We ran r²SCAN+rVV10 on hexagonal Na2Ba2BiSb (P-6m2) and found that its main component V_zz of the EFG tensor at Ba is 0.75 ×10²¹ V/m², its EFG asymmetry parameter η at the Ba site is 0.00, its unsigned quadrupole coupling constant (QCC) of Ba is 4.27 MHz, its highest zero-field quadrupole resonance frequency of the Ba nuclei is 2.13 MHz, its main component V_zz of the EFG tensor at Bi is 4.46 ×10²¹ V/m² and its EFG asymmetry parameter η at the Bi site is 0.00. We ran r²SCAN+U on orthorhombic Ce2FeO5 (Pnma) and found that its average net Bader charge per Ce atom is 2.32 e, its average net Bader charge per Fe atom is 1.84 e and its average net Bader charge per O atom is -1.30 e.